Crystal; Symmetry; Functional; Reflectivity at 450 nm [%]; Reflectivity at 550 nm [%]; Reflectivity at 633 nm [%]; Reflectivity at 650 nm [%]
YZrAs; P4/nmm; r2SCAN; 40; 39; 40; 42
BaSrPd2In2; P-3m1; r2SCAN; 40; 65; 66; 66
BaCu5ZnP2; P4/mmm; r2SCAN; 38; 39; 45; 45
SrMg3Pd2; P6/mmm; r2SCAN; 46; 74; 78; 79
In2SnBi2; C2/m; r²SCAN+rVV10; 73; 73; 75; 76
MgW4Ir5; P4/mmm; r2SCAN; 57; 58; 58; 58
Sc4NiAu3; P4/mmm; r2SCAN; 31; 32; 41; 44
La3Mg3Ir2Pt; P-62m; r2SCAN; 53; 53; 54; 55
Ca3Pd3In; Cmcm; r2SCAN; 45; 48; 64; 66
NbMnIrGa; F-43m; r2SCAN; 45; 52; 48; 48
MgCu4As2; P4_2/mnm; r2SCAN; 54; 57; 49; 48
SrPdAs; P-6m2; r2SCAN; 40; 45; 39; 37
Sc3TaNb2C6; C2/m; r2SCAN; 40; 46; 47; 48
Sr2Pt4InGa3; P-4m2; r2SCAN; 53; 62; 62; 63
Mg4Pd3Cu; R-3m; r2SCAN; 58; 61; 79; 82
Ba2InBiP; P2_1/m; r²SCAN+rVV10; 36; 33; 32; 32